Calculated properties

crystal & system & functional & remark & result \\
\hline
Si self-diffusion along the Σ5 (001) twist grain boundary in diamond-cubic Si & charge state of the defect: 0 & HSE06 hybrid DFT & not checked against measurements & vacancy formation energy E_v^f (Si) 1.64 eV; self-interstitial formation energy in Si 2.51 eV \\
α-quartz germanium oxide & F_{O} center, spin state with total moment 1 μB for defect charge 0 and 0 μB for defect charge -1, metastable form of the defect at charge 0 & DD-r2SCAN & one charge is never the lowest (negative U); it has rearranged away from the named sites; one vibration describes it poorly; such barriers missed their lab check, and real ones can be far lower & classical barrier to electron trapping by the defect in charge state 0, from configuration-coordinate curves 0.02 eV; Marcus-theory energy barrier to electron capture, initial charge 0 0.00 eV \\
bare TiN(100) & surface N atom (bonded to 5 Ti, and to Ta of the adsorbate; level with the adsorbate-free surface's top heavy atom) beside the adsorbed product of the step TaCl5 → TaCl4* + Cl*, coverage 0.86 per nm² & RPBE ΔSCF on r2SCAN+rVV10 geometries & its lab check passed, but had no case like this; the product may have lower forms & binding energy of the N 1s photoemission line (zero at the Fermi level, calibrated using one measured line) 398.04 eV; N 1s binding energy shift relative to the substrate peak 0.82 eV \\
the aqueous cleavage of the Al-N bond of AlCl2(H2O)-NH2 (a cluster model of AlN) by OH⁻ & 3 further explicit waters, etchant at 1 mol/L, hydrolysis & B3LYP-D4/C-PCM & this method missed its lab check; the metal has fewer neighbors than in many solids, so may react far more easily than its film; the metal may hold too few waters; ωB97M-V's barriers on metals are below measured ones & rise in G at 25 °C evaluated between the same two points as the ωB97M-V barrier 30.0 kJ/mol \\